Simulation summary

Formula; Symmetry; System; Theory; Remark; Result; experiment
LiAuSn₂ (10-10); P-3m1, #164; slab thickness = 11.3 Å; PBEsol; -; WF 3.99 eV; -
boron nitride (BN); -; Si-on-B substitution in a sheet, substituted fraction x = 1/16; LDA; -; "total spin moment per cell 1 μ_B; max. atomic spin moment m_s 0.248 μ_B"; -
β-Si3N4; P63/m; C substituting for N (site 2 of 2), 12.5% C; PBEsol; -; "computed largest E_g near the Fermi energy 2.839 eV; computed HOMO-LUMO gap 0.000 eV"; undoped Si3N4 (amorphous): band gap = 5.0 eV (298 K)
HfSnO₄; Cmmm, #65; -; SevenNet-0+D3(BJ) (machine-learned potential); -; ΔE_f -2.71 eV atom⁻¹; -
antimony oxysulfide (Sb₂OS₂); P4/nmm, #129; sheet, 1 layer thick; revPBE+D3(BJ); -; computed bandgap 0.33 eV; -
SnGeSb₄Te₈; C2/m, #12; -; rev-vdW-DF2; -; cell volume per atom 31.8 Å^3/atom; -
TaW; -; (100) film, thickness ~8 Å, Ti replacing the outermost Ta atoms; PBE; -; WF 3.75 eV; -
1T-vanadium disulfide; -; Te-on-S substitution, substituted fraction x = 1/18; vdW-DF-cx; doubtful: it includes the strain energy of another functional's geometry; energy of substitution 1.32 eV; -
benitoite-type BaTiSi₃O₉; -; neutral Ti on the Si site, 28-atom supercell, elemental reference states; PBEsol; -; formation energy -0.05 eV; -
HfNbSe₄; P2/m, #10; sheet, 2 ML; PBE+D3(BJ); -; "nearest-neighbor distance averaged over all atoms 2.619 Å; geometric thickness (center to center of the outermost atoms) 9.378 Å; mean layer spacing 6.080 Å"; -
In₂Al₂Se₃Te₃; -; sheet; HSEsol; doubtful; conduction band minimum below the vacuum level 5.17 eV; -
CdGa2GeN4; I-4; under +1.5% of biaxial strain in the (001) plane; PBE0@PBE; -; "computed largest E_g near the Fermi energy 2.704 eV; computed HOMO-LUMO gap 2.704 eV"; -
HfMoN2O2; C2/m; (110) surface, 11.2 Å film; PBE0@PBE; -; valence band maximum below the vacuum level 7.05 eV; -
ordered Hf₀.₅Ti₀.₅O₂ (010); Pc, #7; slab thickness = 14.2 Å; HSE06; -; valence band maximum below the vacuum level 8.60 eV; -
MoSeTe; Pmn2₁, #31; -; r2SCAN+rVV10; -; electronic density of states near the Fermi level (within about 0.4 eV) 0.304 states/eV per atom; -
4H-Ag; P63/mmc; (0001) surface, 4.7 Å film; r2SCAN; doubtful; WF 4.63 eV; Ag (Fm-3m): work function = 4.74 eV
ordered PtS₀.₅Se₁.₅; C2/m, #12; sheet, 1 layer thick; PET-MAD-S 1.6 (machine-learned potential); doubtful: it includes the strain energy of another functional's geometry; ΔE_f -0.44 eV atom⁻¹; -
titanium hydride (TiH₂); -; (101) film, thickness ~8 Å, Cl replacing the outermost H atoms; LDA; -; electronic density of states near the Fermi level (within about 0.2 eV) 0.434 states/eV per atom; -
Al₆As₃SbP₂ (010); Cm, #8; slab thickness = 18.1 Å; HSE06@PBE; -; computed smallest valence-to-conduction band gap at the same k-point 1.787 eV; -
Y₃C₂I; P-3m1, #164; neutral C vacancy, 24-atom supercell, elemental reference states; r2SCAN; -; formation energy 1.82 eV; -
trinickel tetrasulfide (Ni₃S₄); I4₁/amd, #141; neutral Ni on the S site, cell size N_atoms = 28; r2SCAN; -; electronic density of states near the Fermi level (within about 0.4 eV) 0.512 states/eV per atom; -
platinum(II) sulfide (PtS); P4₂/mmc, #131; (101)-oriented surface, slab thickness = 15.3 Å; PBE; -; computed bandgap 0.39 eV; PtS (tetragonal, B17, P42/mmc): band gap = 0.64 eV (polycrystal, thermal gap, p-type)
Al₄SiO₈ (001); C2/m, #12; slab thickness = 22.1 Å; MACE-MPA-0 (machine-learned potential); -; E_surf 1.53 J/m^2; -
KBr; R-3m; Se substituting for Br, under -2.4% of biaxial strain in the (111) plane, 1 in 16; MACE-MPA-0+D3(BJ) (machine-learned potential); -; energy of substitution 2.72 eV; -
TaW₃Se₈; P-6m2, #187; neutral W vacancy (site 1 of 2), cell size N_atoms = 36; PBE+D3(BJ); -; electronic density of states near the Fermi level (within about 0.4 eV) 0.442 states/eV per atom; -
zinc-blende AlAs; F-43m; (110) surface, 8.0 Å film; MS2; -; conduction band minimum below the vacuum level 4.17 eV; AlAs (F-43m): electron affinity = 3.5 eV (approximate value)
GaAlNP (11-20); R3m, #160; slab thickness = 6.9 Å; PBEsol; -; conduction band minimum below the vacuum level 4.20 eV; -
lanthanum orthoantimonate (LaSbO₄); Pbcn, #60; (010)-oriented surface, slab thickness = 6.5 Å; HSE06@PBE; -; valence band maximum below the vacuum level 6.63 eV; -
GeSSe; -; sheet; RPBE; doubtful; conduction band minimum below the vacuum level 5.68 eV; -
ZrMoN₂ (11-20); P-6m2, #187; slab thickness = 9.0 Å; PBE; -; "nearest-neighbor distance averaged over all atoms 2.117 Å; z_max − z_min of the slab's atomic positions 7.677 Å; min. internuclear distance 2.034 Å"; -
Mg2Pb; Fm-3m; -; r2SCAN+SOC; doubtful; electronic density of states near the Fermi level (within about 0.4 eV) 0.109 states/eV per atom; -
MoReSe₂S₂; -; sheet; r2SCAN; -; WF 4.44 eV; -